When Y4Pd2In5 (P2/m) is calculated with r2SCAN meta-GGA, the DOS at E$_{F}$ is 0.57 per eV per atom.
When La8IrSe4S3 (R-3m) is calculated with r2SCAN+rVV10, the DOS at E$_{F}$ is 0.51 per eV per atom.
We ran r2SCAN meta-GGA on monoclinic CmZr$_{2}$F$_{12}$ (C2/m) and found that its DOS at E$_{F}$ is 0.35 per eV per atom.
We ran r2SCAN meta-GGA on trigonal Ba$_{3}$Sc$_{2}$NbO$_{9}$ (P$\bar{3}$m1) and found that its DOS at E$_{F}$ is 0.29 per eV per atom.
We ran r2SCAN+rVV10 on triclinic PdNF (P$\bar{1}$) and found that its DOS at E$_{F}$ is 0.29 per eV per atom.
When cubic YAgAuZn (F$\bar{4}$3m) is calculated with r2SCAN meta-GGA, the DOS at E$_{F}$ is 0.54 per eV per atom.
We ran r2SCAN meta-GGA on monoclinic Co$_{5}$Ge$_{3}$ (C2/c) and found that its DOS at E$_{F}$ is 0.36 per eV per atom.
When HfTi3Sn2C2 (P3m1) is calculated with r2SCAN meta-GGA, the DOS at E$_{F}$ is 0.44 per eV per atom.